The reaction TiCl4 → TiCl3* + Cl* (dissociative adsorption) on non-crystalline InGaZnO$_4$ with an adsorbate-free surface (cell area 1.16 nm²) was studied in transition-state theory on r2SCAN+rVV10 (remark: this method missed its lab check on barriers; a lower path may exist; one patch of a glass that a learned potential made), where its log10 of the first-order rate constant in s⁻¹ for barrier crossing from the adsorbed state at 100 °C equals 7.0, its log10 of the first-order rate constant in s⁻¹ for barrier crossing from the adsorbed state at 200 °C equals 8.2, its log10 of the first-order rate constant in s⁻¹ for barrier crossing from the adsorbed state at 300 °C equals 8.9 and its log10 of the first-order rate constant in s⁻¹ for barrier crossing from the adsorbed state at 400 °C equals 9.4. S on O's site next to a vacancy of Ga in β-Ga2O3 [C2/m] (charge -3, on the Ga site with 4 O at 1.84 to 1.87 Å, the Ga site with 4 O at 1.84 to 1.87 Å, the Ga site with 4 O at 1.84 to 1.87 Å and the O site with 3 Ga at 1.84 to 1.94 Å, atom: Ga with 5 O at 1.95 to 2.12 Å and 1 S at 2.23 Å, 2.2 Å from the defect) was studied in PBEsol ΔSCF on r2SCAN geometries (remark: such values missed their lab check, which had only other elements), where its Ga 2p XPS chemical shift vs. the equivalent site in the defect-free crystal equals -0.93 eV and its Ga 2p BE shift referenced to the mean over Ga sites in the pristine host equals -1.00 eV. a Si dangling bond (backed by three O) near the interface of SiO2 on Si(001) (3.1 Å into the amorphous SiO2 from interface 1, total charge 0, reaction: Si• + HF → Si-F + H) was studied in LC-ωPBE + transition-state theory with a kT/h prefactor (remark: one path at one site in one model; the products have a lower arrangement; not checked against measurements), where its zero-point-corrected log10 of the reverse reaction rate in s⁻¹ at 125 °C equals -11.0 and its zero-point-corrected log10 of the reverse reaction rate in s⁻¹ at 400 °C equals -1.0. Within r2SCAN with HSE06 band edges, Au on Ti's site in tetragonal PbTiO3 [P4mm] (remark: spin-orbit coupling matters here, and is left out; less sure for a partly filled d or f shell; the host's gap is unsure) is found to have a trap level E$_t$ − E$_v$ (-/3-) of 1.18 eV and a trap depth E$_c$ − E$_t$ (-/3-) of 1.87 eV. Within HSE06 on r2SCAN geometries, an O atom (bonded to 4 Zn at 1.91 to 2.09 Å) in a-In-Zn-O (cation ratio In:Zn = 1:5) (no defects, quench #3) (remark: such values missed their lab check; a learned potential made the glass) is found to have a ¹⁷O NMR quadrupolar coupling parameter C_Q of 2.76 MHz. One impact of a neutral 50 eV Ar atom on bare Si(100), with buckled dimers (p(2×2)) (incident along the normal, on a line that passes 1.31 Å from Si 0.7 Å below the top and 0.90 Å from Si 1.4 Å below the top, slab at 0 K, depths below the host's highest atom, negative above it) was studied in r2SCAN molecular dynamics (remark: one trajectory, not a mean), where its potential energy gain after 0.8 fs equals -0.02 eV, its potential energy gain after 5 fs equals 0.10 eV, its potential energy gain after 9.2 fs equals 0.77 eV, its potential energy gain after 13.5 fs equals 3.31 eV, its potential energy gain after 17.9 fs equals 10.94 eV and its potential energy gain after 23.2 fs equals 19.38 eV. Co_Si at the (112)[1$\bar{1}$0] symmetric tilt grain boundary in C11b MoSi$_2$ (A = 0.82 nm² per solute) was studied in r2SCAN (remark: not checked against measurements), where its Rice-Wang change in cleavage work per impurity atom (negative when embrittling), impurity at its minimum-energy site on either cleaved surface equals 0.27 eV, its change in work of separation per area, solute in the most favourable surface site on either side of the fracture equals 0.05 J/m² and its ΔE$_{seg}$,surf vs substitutional site in bulk MoSi$_2$, most stable site on either fracture surface, negative if bound equals -0.84 eV. Within PBEsol ΔSCF on r2SCAN+rVV10 geometries, a C atom (bonded to 2 H, O and C; one of 4 alike) of intact adsorbed Hf(OEt)4 on amorphous Al$_2$O$_3$ with a surface OH density of 7.2 nm⁻² (at a coverage of 0.45/nm²) (remark: its lab check passed, but had no case like this; one small patch, and a learned potential made the glass; the surface is metastable, as it has a lower form; a bond of the surface opens) is found to have an E$_B$(C 1s) (adsorbate-free surface E$_{vac}$ = 0, calibrated to one experimental line) of 290.84 eV. K_Ta substitutional defect in amorphous Cu$_{50}$Ta$_{50}$ (mean value over the sites sampled) was studied in r2SCAN (remark: not checked against measurements; a learned potential made the glass; only 2 sites gave a value), where its formation energy of the substitutional atom, bulk K and Ta references equals 4.90 eV. An O atom (neighbours Ga at 1.86 Å (which has 4 O), Ga at 1.94 Å (4 O), Zn at 2.07 Å (5 O), In at 2.35 Å (6 O); 3.4 Å from the defect) at an O vacancy holding one H (charge -1; as H on metal; the missing O was bonded to 1 In and 2 Ga; nearest metals In at 1.8 Å, Ga at 1.8 Å, Ga at 2.4 Å, Ga at 3.2 Å and Ga at 3.3 Å) in amorphous indium gallium zinc oxide with an atomic ratio of In:Ga:Zn = 1:4:1 was studied in HSE06 ΔSCF on r2SCAN geometries (remark: not checked against measurements; a learned potential made the glass; metals trap two of the electrons, and in HSE06 such forms are almost never as stable as charge +1; without the cell's charged background, about 0.2 eV higher per unit of positive charge), where its O 1s core-level shift (CLS) from the mean O binding energy in the pristine film equals -0.05 eV. A Ga atom (bonded to 4 O at 1.82 to 1.86 Å) in a-In-Ga-O (cation ratio In:Ga = 1:1) (no defects, quench #7) was studied in HSE06 on r2SCAN geometries (remark: such values missed their lab check; a learned potential made the glass), where its ⁷¹Ga QCC (C_Q) equals -12.1 MHz. a Ga dangling bond (backed by three N) near the interface of SiO2 on the polar faces of GaN (0.7 Å into the GaN from interface 1, the Ga face, (0001), of GaN against SiO2, total charge 0, reaction: Ga-Cl + H2O → Ga-OH + HCl) was studied in HISS (remark: one path at one site in one model; not checked against measurements), where its initial-state energy relative to the isolated neutral passivated site and gas-phase H$_2$O equals -1.05 eV, its transition-state energy relative to the isolated neutral passivated site and gas-phase H$_2$O equals 0.97 eV and its energy of the final state with respect to the neutral passivated site alone and a free H$_2$O molecule equals 0.64 eV. A Zn atom (neighbours O at 1.90 and 1.92 Å; H at 1.75 Å; nearest metal Zn at 2.69 Å; 1.54 Å from the defect) at an O vacancy holding one H (charge 0; as H on metal; the missing O was bonded to 1 Ga and 3 Zn; nearest metals Zn at 1.5 Å, Zn at 1.9 Å, Zn at 2.3 Å, Ga at 2.5 Å and In at 3.6 Å) in amorphous In-Ga-Zn oxide (In:Ga:Zn = 1:3:6) was studied in LAK on r2SCAN geometries (remark: not checked against measurements; a learned potential made the glass; it may ionize in a larger cell; the isotropic part lacks core polarization; this form is never the stable one in HSE06), where its Fermi contact term a$_{iso}$ for ⁶⁷Zn equals 246 MHz, its smallest-magnitude principal value of the ⁶⁷Zn hyperfine tensor equals 232 MHz, its principal ⁶⁷Zn hyperfine coupling constant of intermediate magnitude equals 235 MHz and its ⁶⁷Zn HFC tensor principal value of greatest magnitude equals 270 MHz. The Ge–N complex (GeC–NC) in carbon (C) [Fd$\bar{3}$m, cubic] (charge 0, spin 1/2, about Cs symmetry, nucleus: N with 2 C at 1.43 Å and 1 Ge at 1.73 Å, part of the defect, 2.02 Å from the atom with the most spin) was studied in r2SCAN on HSE06 geometries, where its ¹⁴N nuclear quadrupole coupling constant equals -4.18 MHz and its Voronoi spin population of the atom equals 0.177 electrons. A freestanding 0.95-nm-diameter nanowire oriented along the [110] direction of ScAl$_2$ [Fd$\bar{3}$m, cubic] (21-atom Al$_{14}$Sc$_7$ repeat unit) was studied in r2SCAN (remark: this method missed its lab check on elements' work functions; magnetic here, unlike the bulk, perhaps spuriously), where its Φ equals 3.90 eV. Si on Hf's site next to a vacancy of O in HfO2 [Pca21] (charge +1, spin 1/2, on the O site with 4 Hf at a mean 2.18 Å, about C1 symmetry, nucleus: Hf with 6 O at 2.05 to 2.24 Å, 3.37 Å from the atom with the most spin) was studied in PBEsol on HSE06 geometries (remark: the electron may be partly the host's own), where its Voronoi spin population of the atom equals 0.149 electrons.